F₇Lu₂Rb in No. 15 by DFT-r2SCAN -> theoretical least direct gap 7.14 eV
CaPb(CO3)2 in R-3 by r2SCAN+rVV10 -> bulk modulus 79 GPa
B₂CrO₆Sr₂ in No. 12 by r2SCAN+rVV10 -> bulk modulus 102 GPa
Heusler ScNi2Sn in Fm-3m by DFT-r2SCAN -> excess of the states just below the Fermi level over those just above -3 %, density of states on the side that has fewer 0.57 per eV per atom
LiCaCuF6 in P-31c by DFT-r2SCAN -> formation energy -2.89 eV/atom
BrIPd in No. 31 by HSEsol -> volume 32.9 Å³/atom
Ca₂FeO₆Tc in No. 14 by DFT-r2SCAN -> spin polarisation of a current along its best direction 0.0 %, largest altermagnetic splitting 0.00 eV, mean altermagnetic splitting 0.000 eV, lead of the best altermagnetic order over the best other -41.9 meV per magnetic atom
C₂FeNa₂O₆ in No. 148 by DFT-r2SCAN -> net magnetic moment 0.00 μB/atom
Al₂H₇K in No. 2 by DFT-r2SCAN -> formation energy -0.18 eV/atom
high cristobalite (O₂Si) by DFT-PBE -> density 1.92 g/cm³, cohesive energy 6.37 eV/atom; vs lab value: density = 2.2 g/cm³ (β-cristobalite); O2Si (quartz, P3121): cohesive energy = 1851 kJ/mol (0 K)
O₄Rb₂U in No. 139 by DFT-r2SCAN -> density 5.92 g/cm³, energy above competing phases -90 meV/atom, cohesive energy 5.46 eV/atom
GeTa₄Te₄ in No. 72 by r2SCAN+rVV10 -> net magnetic moment 0.00 μB/atom
NaS₂Sc in No. 166 by diffusion Monte Carlo on cohesion (with LDA's fixed nodes) -> cohesive energy by diffusion Monte Carlo 4.76 eV per atom
Te₄Tl₂Zn in No. 122 by r2SCAN+rVV10 -> theoretical band gap 0.00 eV
Y2ZnMn2N4 in P3m1 by r2SCAN+rVV10 -> formation energy -0.99 eV/atom
CeO₉Ta₃ in No. 47 by DFT-r2SCAN -> density 7.53 g/cm³, energy above competing phases 9 meV/atom, cohesive energy 7.39 eV/atom
Ca₃Fe₂I₂O₅ in No. 139 by DFT-r2SCAN -> volume 17.7 Å³/atom
Br₂HY in No. 194 by DFT-HSE06 -> theoretical least direct gap 4.66 eV
BNa₂P₂Rb in No. 139 by DFT-HSE06 -> theoretical band gap 2.60 eV
Cs₂N₂SZn₃ in No. 7 by DFT-r2SCAN -> theoretical least direct gap 0.36 eV
PdSb₄U₂ in No. 115 by r2SCAN+rVV10 -> formation energy -0.60 eV/atom
CsLaHf2S6 in C2/m by DFT-r2SCAN -> theoretical band gap 2.44 eV
CoF₄Rb in No. 15 by r2SCAN+U -> theoretical band gap 2.61 eV
CaY2Te4 in R-3m by r2SCAN+rVV10 -> formation energy -1.70 eV/atom